Relaxed structures from a DFT study of As on N's site at the perfect basal screw dislocation in GaN (P63mc)

They can include metastable forms and reference structures, such as a clean host or a free molecule. Learned potentials proposed many of the starting structures, and made any amorphous part.

The defect in the dipole's cell (AsGa288N287), relaxed in r2SCAN:
576
Lattice="16.6421 -15.5336 1.5917 16.5744 15.5336 -1.592 0 0 12.7345" pbc="T T T"
N 23.263 7.464 -0.675
Ga 10.369 8.062 -0.628
N 12.209 7.434 -0.474
Ga 21.426 8.102 -0.511
N 21.434 10.052 -0.491
Ga 12.21 10.663 -0.495
N 21.417 4.89 -0.401
Ga 12.22 5.488 -0.418
N 17.738 7.46 -0.406
Ga 15.898 8.09 -0.4
N 15.903 10.04 -0.402
Ga 17.741 10.681 -0.396
N 15.903 4.863 -0.314
Ga 17.737 5.511 -0.324
N 17.741 12.63 -0.321
Ga 15.903 13.264 -0.296
N 12.203 2.26 -0.185
Ga 21.381 2.943 -0.245
N 17.719 2.276 -0.136
Ga 15.888 2.914 -0.146
N 15.919 -0.318 0.135
Ga 17.745 0.329 0.108
N 21.376 -0.319 0.206
Ga 12.239 0.315 0.18
Ga 23.151 0.379 0.248
N 3.866 2.275 0.211
Ga 29.768 2.948 0.233
N 17.765 -2.902 0.317
Ga 15.926 -2.267 0.296
N 12.245 -2.917 0.39
Ga 21.448 -2.27 0.409
N 10.43 -0.325 0.378
N 25.967 2.322 0.436
Ga 10.413 -2.269 0.534
Ga 23.301 -4.851 0.642
N 23.283 -2.898 0.616
Ga 7.61 2.898 0.559
N 7.612 4.846 0.607
Ga 26.049 5.494 0.646
N 10.404 -5.495 0.659
N 27.02 -5.526 0.94
Ga 6.701 -4.846 0.943
N 9.428 7.431 0.947
Ga 24.201 8.093 0.894
N 6.693 -2.891 0.968
Ga 27.014 -2.271 1.041
N 24.206 4.886 0.998
Ga 9.442 5.481 0.962
Ga 24.179 2.945 1.064
N 20.498 7.469 1.097
Ga 13.135 8.083 1.121
N 13.14 10.032 1.103
Ga 20.505 10.683 1.117
N 28.851 -2.917 1.192
Ga 4.857 -2.27 1.178
N 9.393 2.244 1.241
N 13.147 4.854 1.197
Ga 20.493 5.522 1.193
N 14.975 7.452 1.192
Ga 18.659 8.099 1.179
N 18.665 10.048 1.188
Ga 14.977 10.674 1.189
N 27.052 -0.326 1.311
Ga 6.65 0.348 1.319
N 18.659 4.876 1.275
Ga 14.98 5.502 1.264
N 14.977 12.624 1.277
Ga 18.663 13.268 1.28
N 4.845 -0.319 1.394
Ga 28.861 0.328 1.431
N 20.458 2.284 1.392
Ga 13.134 2.908 1.397
Ga 18.635 2.927 1.435
N 32.571 -0.321 1.481
Ga 1.173 0.331 1.493
N 14.966 2.269 1.46
N 15.022 -13.254 1.743
N 18.66 -0.315 1.731
Ga 14.994 0.321 1.709
Ga 18.687 -12.61 1.758
N 13.172 -0.325 1.787
Ga 20.473 0.347 1.751
N 28.811 2.276 1.797
Ga 4.798 2.925 1.841
N 18.7 -10.66 1.915
Ga 15.024 -10.018 1.931
N 15.006 -2.909 1.904
Ga 18.683 -2.265 1.903
N 13.188 -10.647 2.01
Ga 20.536 -10.021 1.998
N 15.012 -8.071 1.996
Ga 18.695 -7.437 2.008
N 18.694 -5.488 1.996
Ga 15.008 -4.857 1.994
N 20.519 -2.902 2.002
Ga 13.169 -2.273 1.955
N 24.309 -0.299 1.98
Ga 9.447 0.316 1.961
N 6.593 2.24 2.025
Ga 26.985 2.929 2.006
N 20.533 -8.073 2.091
Ga 13.168 -7.445 2.067
N 13.171 -5.497 2.079
Ga 20.534 -4.854 2.064
N 9.463 -8.086 2.245
N 9.464 -2.905 2.168
Ga 24.246 -2.256 2.206
N 26.993 4.866 2.208
Ga 6.663 5.485 2.187
Ga 24.235 -7.455 2.292
N 24.24 -5.501 2.253
Ga 9.473 -4.854 2.263
N 7.635 -5.486 2.514
Ga 26.078 -4.866 2.505
Ga 7.643 -2.256 2.549
N 23.266 7.458 2.509
Ga 10.365 8.075 2.548
N 26.066 -2.917 2.592
N 10.389 4.844 2.592
Ga 23.264 5.509 2.601
N 12.207 7.445 2.705
Ga 21.429 8.1 2.674
N 21.436 10.051 2.692
Ga 12.213 10.662 2.69
N 3.926 -2.899 2.769
Ga 29.782 -2.27 2.816
N 7.691 -0.312 2.76
N 23.192 2.257 2.764
Ga 10.378 2.902 2.83
N 21.425 4.885 2.782
Ga 12.219 5.495 2.764
N 17.737 7.46 2.778
Ga 15.897 8.091 2.784
N 15.901 10.041 2.78
Ga 17.74 10.681 2.787
Ga 26.062 0.319 2.872
Ga 21.392 2.936 2.942
N 15.902 4.865 2.869
Ga 17.736 5.511 2.861
N 17.738 12.631 2.862
Ga 15.899 13.266 2.886
N 29.803 -0.321 3
Ga 3.913 0.339 3.036
N 12.203 2.258 2.998
N 17.717 2.277 3.048
Ga 15.887 2.916 3.037
N 2.093 -0.316 3.057
Ga 31.624 0.324 3.076
N 17.77 -13.257 3.33
Ga 15.94 -12.612 3.347
N 15.916 -0.319 3.32
Ga 17.739 0.33 3.296
N 21.44 -0.316 3.37
Ga 12.239 0.315 3.364
Ga 23.246 0.357 3.419
N 3.867 2.274 3.395
Ga 29.746 2.914 3.4
N 15.943 -10.663 3.509
Ga 17.778 -10.022 3.514
N 17.762 -2.904 3.502
Ga 15.924 -2.268 3.481
N 21.464 -10.659 3.59
Ga 12.253 -10.022 3.622
N 17.772 -8.073 3.593
Ga 15.932 -7.439 3.589
N 15.932 -5.49 3.588
Ga 17.77 -4.853 3.579
N 12.245 -2.919 3.574
Ga 21.456 -2.27 3.587
N 10.43 -0.326 3.562
N 25.996 2.244 3.596
N 12.239 -8.075 3.669
Ga 21.465 -7.444 3.695
N 21.468 -5.491 3.67
Ga 12.244 -4.865 3.676
Ga 10.414 -2.269 3.718
Ga 7.611 2.898 3.741
Ga 10.397 -7.447 3.822
N 10.403 -5.496 3.843
Ga 23.307 -4.851 3.821
N 23.293 -2.894 3.787
N 7.612 4.846 3.788
Ga 26.047 5.496 3.836
N 23.3 -8.096 3.862
N 27.015 -5.508 4.108
Ga 6.702 -4.845 4.127
Ga 9.442 5.481 4.141
N 9.428 7.431 4.123
Ga 24.201 8.094 4.079
N 6.694 -2.891 4.152
Ga 27.026 -2.29 4.22
Ga 24.205 2.911 4.238
N 24.215 4.861 4.179
N 20.499 7.466 4.279
Ga 13.135 8.082 4.304
N 13.141 10.03 4.287
Ga 20.506 10.682 4.3
N 28.86 -2.924 4.382
Ga 4.859 -2.27 4.361
N 27.065 -0.348 4.383
N 9.393 2.244 4.424
N 13.147 4.854 4.378
Ga 14.98 5.501 4.447
Ga 20.496 5.518 4.375
N 14.976 7.451 4.375
Ga 18.66 8.097 4.362
N 18.666 10.046 4.37
Ga 14.978 10.673 4.373
Ga 6.653 0.349 4.502
N 18.661 4.874 4.458
N 14.979 12.623 4.462
Ga 18.665 13.268 4.461
N 4.849 -0.32 4.577
N 32.549 -0.318 4.647
Ga 28.867 0.311 4.609
N 14.965 2.269 4.643
N 20.463 2.277 4.569
Ga 13.134 2.908 4.58
Ga 18.64 2.924 4.616
Ga 1.159 0.328 4.669
N 15.007 -13.26 4.92
Ga 18.688 -12.61 4.943
N 18.675 -0.316 4.904
Ga 14.994 0.321 4.894
Ga 20.497 0.339 4.914
N 13.172 -0.324 4.971
N 28.812 2.259 4.984
Ga 4.799 2.925 5.024
N 18.701 -10.661 5.099
Ga 15.017 -10.028 5.113
N 15.006 -2.909 5.089
Ga 13.169 -2.272 5.139
Ga 18.687 -2.266 5.083
Ga 9.447 0.317 5.145
N 13.181 -10.672 5.187
Ga 20.537 -10.022 5.181
N 15.008 -8.078 5.18
Ga 18.695 -7.438 5.19
N 18.696 -5.488 5.178
Ga 15.008 -4.857 5.178
Ga 20.536 -4.856 5.245
N 20.524 -2.904 5.178
N 24.284 -0.31 5.157
N 6.594 2.24 5.208
Ga 26.986 2.903 5.182
N 20.534 -8.074 5.273
Ga 13.168 -7.444 5.253
N 13.171 -5.496 5.263
N 9.463 -8.086 5.431
N 24.238 -5.503 5.435
Ga 9.472 -4.853 5.447
N 9.464 -2.904 5.352
Ga 24.243 -2.265 5.387
N 26.991 4.847 5.389
Ga 6.663 5.481 5.369
Ga 24.234 -7.458 5.474
N 7.635 -5.487 5.699
Ga 26.077 -4.871 5.682
Ga 7.642 -2.255 5.733
N 23.266 7.45 5.69
Ga 10.368 8.06 5.725
N 26.064 -2.922 5.762
N 10.387 4.844 5.775
Ga 23.267 5.497 5.781
N 7.691 -0.312 5.945
Ga 26.05 0.298 5.906
N 23.197 2.252 5.945
Ga 12.22 5.488 5.945
N 12.209 7.435 5.885
Ga 21.429 8.096 5.856
N 21.436 10.048 5.876
Ga 12.212 10.658 5.874
N 3.927 -2.9 5.952
Ga 29.783 -2.274 6.007
Ga 10.377 2.902 6.014
N 21.426 4.88 5.965
Ga 17.738 5.509 6.043
N 17.738 7.458 5.96
Ga 15.899 8.089 5.967
N 15.905 10.038 5.961
Ga 17.743 10.68 5.97
N 17.745 12.629 6.044
Ga 21.396 2.93 6.121
N 15.904 4.862 6.051
Ga 15.907 13.263 6.067
N 2.096 -0.316 6.228
N 29.799 -0.325 6.184
Ga 3.915 0.339 6.214
N 12.203 2.259 6.181
N 17.72 2.274 6.229
Ga 15.889 2.913 6.219
Ga 31.621 0.321 6.256
N 17.764 -13.258 6.511
Ga 15.933 -12.617 6.525
N 15.924 -0.318 6.501
N 21.423 -0.322 6.544
Ga 12.239 0.315 6.548
Ga 17.752 0.327 6.474
Ga 23.223 0.35 6.597
N 3.867 2.274 6.576
Ga 29.752 2.913 6.58
N 15.942 -10.667 6.689
Ga 17.777 -10.023 6.695
N 17.766 -2.903 6.684
Ga 15.928 -2.267 6.663
N 10.43 -0.325 6.746
N 21.464 -10.66 6.773
Ga 12.252 -10.033 6.801
N 17.772 -8.074 6.776
Ga 15.933 -7.44 6.77
N 15.934 -5.491 6.77
Ga 17.772 -4.853 6.761
N 12.245 -2.916 6.757
Ga 21.454 -2.273 6.768
N 25.988 2.224 6.79
N 12.238 -8.082 6.852
Ga 21.464 -7.446 6.878
N 21.464 -5.494 6.853
Ga 12.244 -4.861 6.859
Ga 10.413 -2.268 6.902
Ga 7.611 2.898 6.925
N 23.298 -8.101 7.042
Ga 10.399 -7.442 7.005
N 10.405 -5.493 7.026
Ga 23.302 -4.859 7.003
N 23.29 -2.903 6.966
N 7.612 4.847 6.973
Ga 26.045 5.51 7.011
N 27.02 -5.528 7.277
Ga 6.7 -4.843 7.311
N 6.693 -2.89 7.335
Ga 9.443 5.48 7.327
N 9.429 7.433 7.308
Ga 24.198 8.096 7.259
Ga 27.017 -2.292 7.394
N 27.04 -0.348 7.447
Ga 24.2 2.915 7.425
N 24.216 4.864 7.364
Ga 4.857 -2.269 7.544
N 20.499 7.464 7.462
Ga 13.139 8.066 7.482
Ga 18.66 8.096 7.546
N 13.15 10.009 7.459
Ga 20.505 10.682 7.483
N 28.855 -2.926 7.57
N 9.393 2.244 7.608
N 13.147 4.854 7.563
N 18.661 4.872 7.641
Ga 14.983 5.496 7.63
Ga 20.497 5.515 7.558
N 14.98 7.445 7.558
N 18.665 10.046 7.555
Ga 14.982 10.67 7.554
N 14.988 12.619 7.642
Ga 18.664 13.268 7.646
Ga 6.65 0.349 7.686
N 4.845 -0.319 7.76
N 32.579 -0.321 7.809
Ga 1.178 0.331 7.843
Ga 28.844 0.316 7.792
N 14.966 2.268 7.826
N 20.465 2.275 7.751
Ga 13.134 2.908 7.764
Ga 18.642 2.921 7.798
N 15.01 -13.262 8.103
Ga 18.688 -12.609 8.121
N 18.678 -0.316 8.089
Ga 14.996 0.32 8.075
Ga 20.503 0.336 8.1
N 13.173 -0.324 8.154
N 28.814 2.27 8.164
Ga 4.797 2.923 8.208
N 18.701 -10.66 8.28
Ga 15.02 -10.026 8.293
N 15.008 -2.907 8.271
Ga 13.17 -2.272 8.322
Ga 18.69 -2.266 8.267
N 24.188 -0.307 8.296
Ga 9.447 0.317 8.329
Ga 27.007 2.974 8.346
N 13.186 -10.671 8.364
Ga 20.537 -10.022 8.364
N 15.01 -8.076 8.362
Ga 13.171 -7.437 8.431
Ga 18.696 -7.437 8.373
N 13.173 -5.491 8.444
N 18.697 -5.488 8.362
Ga 15.01 -4.855 8.36
Ga 20.537 -4.856 8.43
N 20.527 -2.904 8.364
N 6.593 2.241 8.392
N 20.534 -8.074 8.457
N 9.464 -2.904 8.535
N 9.46 -8.076 8.609
N 24.223 -5.524 8.617
Ga 9.472 -4.853 8.631
Ga 24.24 -2.273 8.566
N 27.013 4.904 8.554
Ga 6.661 5.478 8.556
Ga 24.226 -7.472 8.657
Ga 26.063 -4.922 8.843
Ga 25.896 0.453 8.819
N 7.633 -5.485 8.88
N 26.045 -2.99 8.904
Ga 7.642 -2.255 8.917
N 23.265 7.458 8.871
Ga 10.364 8.066 8.916
N 10.388 4.845 8.96
Ga 23.262 5.508 8.963
Ga 21.428 8.099 9.039
N 3.926 -2.9 9.136
N 7.69 -0.312 9.128
N 23.187 2.243 9.138
N 21.423 4.879 9.148
Ga 12.22 5.491 9.131
N 12.209 7.442 9.073
N 17.738 7.458 9.144
N 15.902 10.037 9.148
N 21.435 10.05 9.059
Ga 12.239 10.607 9.058
Ga 29.79 -2.278 9.192
Ga 10.377 2.902 9.198
N 15.904 4.86 9.235
Ga 17.738 5.508 9.226
Ga 15.898 8.088 9.151
Ga 17.74 10.681 9.154
N 17.741 12.631 9.23
N 29.872 -0.323 9.325
Ga 21.392 2.926 9.306
Ga 15.903 13.266 9.253
N 2.091 -0.315 9.417
Ga 3.912 0.339 9.401
Ga 31.676 0.328 9.411
N 12.203 2.259 9.365
N 17.72 2.274 9.412
Ga 15.889 2.912 9.403
N 17.769 -13.257 9.692
Ga 15.941 -12.61 9.702
N 15.921 -0.318 9.683
N 21.423 -0.32 9.741
Ga 12.239 0.315 9.731
Ga 17.748 0.327 9.655
Ga 29.768 2.955 9.745
Ga 15.928 -2.267 9.847
Ga 23.236 0.34 9.84
N 3.866 2.274 9.761
N 15.945 -10.662 9.871
Ga 17.78 -10.021 9.878
Ga 17.772 -4.852 9.945
N 12.246 -2.917 9.941
N 17.766 -2.903 9.867
N 10.43 -0.325 9.929
N 25.96 2.401 9.89
N 21.462 -10.661 9.957
Ga 12.266 -10.001 9.973
N 12.245 -8.059 10.031
N 17.774 -8.072 9.959
Ga 15.934 -7.437 9.953
N 15.934 -5.488 9.953
N 21.465 -5.492 10.039
Ga 12.244 -4.864 10.043
Ga 21.458 -2.271 9.956
Ga 21.464 -7.445 10.063
Ga 10.414 -2.269 10.086
Ga 7.611 2.898 10.11
N 23.297 -8.106 10.23
Ga 10.398 -7.445 10.19
N 10.404 -5.494 10.21
Ga 23.306 -4.857 10.189
N 23.298 -2.9 10.153
N 7.612 4.847 10.159
Ga 26.049 5.489 10.201
Ga 24.201 8.091 10.444
N 27.01 -5.513 10.478
Ga 6.701 -4.844 10.495
N 6.692 -2.89 10.519
Ga 9.443 5.481 10.512
N 9.428 7.434 10.496
Ga 27.009 -2.542 10.569
Ga 24.198 2.948 10.588
N 24.2 4.894 10.552
N 20.499 7.467 10.645
N 28.895 -2.996 10.745
Ga 4.857 -2.27 10.728
As 26.961 -0.259 10.723
N 13.147 4.854 10.747
Ga 20.494 5.519 10.739
N 14.98 7.445 10.743
Ga 13.139 8.067 10.679
Ga 18.659 8.097 10.729
N 13.148 10.009 10.669
N 18.665 10.047 10.738
Ga 14.979 10.672 10.742
Ga 20.504 10.684 10.667
N 9.393 2.244 10.792
N 18.659 4.874 10.825
Ga 14.983 5.496 10.814
N 14.98 12.623 10.829
Ga 18.663 13.269 10.831
N 4.845 -0.319 10.945
Ga 6.65 0.349 10.87
N 20.458 2.278 10.938
Ga 13.134 2.907 10.947
N 32.559 -0.314 11.013
Ga 1.169 0.331 11.036
Ga 29.105 0.424 10.984
N 14.967 2.268 11.01
Ga 18.636 2.924 10.983
N 15.02 -13.256 11.282
Ga 18.687 -12.609 11.307
N 13.173 -0.324 11.338
N 18.665 -0.317 11.274
Ga 14.996 0.32 11.259
Ga 20.483 0.34 11.281
N 28.872 2.344 11.357
Ga 4.798 2.925 11.392
N 18.7 -10.66 11.465
N 13.191 -10.642 11.539
Ga 15.027 -10.016 11.478
Ga 20.537 -10.022 11.548
N 15.014 -8.069 11.547
N 18.696 -5.487 11.546
Ga 15.01 -4.856 11.544
N 15.007 -2.907 11.454
N 20.526 -2.903 11.549
Ga 13.169 -2.272 11.506
Ga 18.687 -2.266 11.451
Ga 9.447 0.316 11.512
Ga 26.987 2.893 11.508
N 20.534 -8.074 11.641
Ga 13.171 -7.44 11.62
Ga 18.696 -7.437 11.558
N 13.173 -5.493 11.63
Ga 20.536 -4.855 11.614
N 24.164 -0.321 11.578
N 6.593 2.24 11.576
N 9.464 -2.904 11.719
Ga 6.662 5.482 11.741
N 9.463 -8.086 11.796
Ga 24.226 -7.469 11.843
N 24.222 -5.52 11.806
Ga 9.472 -4.854 11.815
Ga 24.235 -2.253 11.769
N 26.997 4.851 11.755
N 7.634 -5.487 12.064
Ga 26.059 -4.92 12.082
Ga 7.642 -2.256 12.101
N 10.388 4.844 12.144
N 26.036 -2.986 12.176
Ga 23.257 5.515 12.15
N 3.925 -2.899 12.319
N 7.69 -0.312 12.312
N 23.181 2.274 12.324
Ga 29.78 -2.275 12.362
Ga 10.377 2.902 12.382
N 2.09 -0.315 12.604
N 29.856 -0.32 12.586
Ga 3.912 0.34 12.585
Ga 31.667 0.329 12.648
Ga 25.901 0.429 12.659
N 17.767 -13.256 12.878
Ga 15.937 -12.611 12.893
N 15.942 -10.661 13.058
N 21.463 -10.66 13.141
Ga 17.778 -10.022 13.064
N 17.774 -8.073 13.144
Ga 15.935 -7.435 13.139
N 15.934 -5.487 13.138
Ga 17.772 -4.851 13.129
Ga 12.253 -10.031 13.167
N 12.241 -8.079 13.217
Ga 21.463 -7.444 13.248
N 21.463 -5.492 13.224
Ga 12.244 -4.863 13.227
N 23.298 -8.1 13.418
Ga 10.399 -7.448 13.372
